Computed values

Task: estimate the AM05 result for the (001) surface of rock-salt TiN in Fm-3m (8.5 Å film) (remark: doubtful: it includes the strain energy of another functional's geometry).
Answer: surface energy σ 1.59 J/m²

Q: What does rev-vdW-DF2 give for a nanosheet of MoSSe in C2/m, monoclinic (thickness 1 layer)?
A: The conduction-band effective mass is 0.52 m_0.

Task: estimate the rev-vdW-DF2 result for NbS2Se6TaW2 in Pm, monoclinic.
Answer: DOS within ~0.4 eV of EF 0.351 states/eV per atom

Q: What does DFT-LDA give for AsCaFe2P in I4mm, tetragonal?
A: The ΔEf is -0.89 eV atom⁻¹.

Q: What does DFT (PBE) give for ThCr2Si2-type Co2P2Sr (remark: doubtful: it includes the strain energy of another functional's geometry)?
A: The ΔEf is -0.84 eV atom⁻¹.

Task: estimate the DFT (PBEsol) result for the (11-20) surface plane of Ba2SrSi6 (barium strontium silicide) in P-3m1, trigonal (film thickness 8.0 Å).
Answer: work function Φ 3.34 eV

Task: estimate the DFT (PBEsol) result for the (010) surface of SnGeS2 in Cm (5.8 Å film).
Answer: ionization potential 4.33 eV

Task: estimate the r2SCAN meta-GGA result for Ca2CuGe (calcium copper germanide) in Amm2, orthorhombic.
Answer: DOS within ~0.4 eV of EF 0.519 states/eV per atom

Task: estimate the SevenNet-0 (machine-learned potential) result for F4MgN4Sc4Zn in F-43m, cubic.
Answer: ΔEf -2.13 eV atom⁻¹

Task: estimate the RPBE result for the (110) surface of B2 AlRu in Pm-3m (6.4 Å film).
Answer: DOS within ~0.2 eV of EF 0.928 states/eV per atom

Q: What does DFT (PBEsol) give for WMnAs in P4/nmm (remark: doubtful: it includes the strain energy of another functional's geometry)?
A: The ΔEf is 0.10 eV atom⁻¹.

Q: What does RPBE give for a nanosheet of Ge2Se3Sn2Te (remark: doubtful)?
A: The ionization potential is 4.03 eV.

Q: What does DFT (PBE) give for an Ag substitutional on Cu (Ag(Cu)) in Heusler Cu2InLu (Ag doping level: 25%)?
A: The unit-cell parameter a is 6.674 Å, the average nearest-neighbor distance at the 8-coordinate dopant site is 2.925 Å and the ΔV/V (per-atom volumes) is 4.693 %.

Task: estimate the DFT (PBE) result for Ge2HfSi2Ti(110) in F222, orthorhombic (film thickness 8.6 Å).
Answer: work function Φ 3.98 eV

Task: estimate the r2SCAN meta-GGA result for neutral interstitial C (C(i)) in HfTaNbC3 (hafnium tantalum niobium carbide) in I4mm, tetragonal (periodic cell with 30 atoms).
Answer: DOS within ~0.4 eV of EF 0.267 states/eV per atom

Q: What does PET-MAD-S 1.6 (machine-learned potential) give for the (11-20) surface plane of MgZnSe2 (magnesium zinc selenide) in P3m1, trigonal (film thickness 4.1 Å)?
A: The surface energy σ is 0.39 J/m².